## BN, recoiling B atom, hexagonal BN structure, bonded to 3 N, 192-atom cell at 0 K, at r2SCAN+rVV10's lattice, kicked along [0.82 0.18 -1 0.92], 69° from pointing at a bonded neighbour, on a line that passes 0.7 Å from the B atom 4.3 Å ahead, one trajectory after a recoil of 35.7 eV
r²SCAN molecular dynamics results
E_kin of the PKA at 23.22 fs: 2.23 eV
E_kin of the PKA at 35.12 fs: 1.06 eV
E_kin of the PKA at 51.38 fs: 2.17 eV
E_kin of the PKA at 76.3 fs: 0.12 eV
E_kin of the PKA at 115.1 fs: 1.12 eV
E_kin of the PKA at 173.04 fs: 0.38 eV